{"formula": "bare β-Si3N4(10-10)", "case": "recoil ejection of N from the surface, kick along the outward normal to the N atom, which has 3 N-Si bonds to the surface and lies 0.02 Å below the highest atom, 1.32 nm² cell at 0 K", "xc": "r2SCAN molecular dynamics", "remark": "not checked against measurements; from the kinematics of one elastic head-on hit from behind, so not a sputtering threshold", "E_min for He ions to deliver the threshold recoil [eV]": 18.9, "E_min for Ne ions to deliver the threshold recoil [eV]": 13.5, "E_min for Ar ions to deliver the threshold recoil [eV]": 17.0, "E_min for Kr ions to deliver the threshold recoil [eV]": 26.6, "E_min for Xe ions to deliver the threshold recoil [eV]": 37.4, "minimum electron kinetic energy needed to reach the recoil threshold [keV]": 77.4}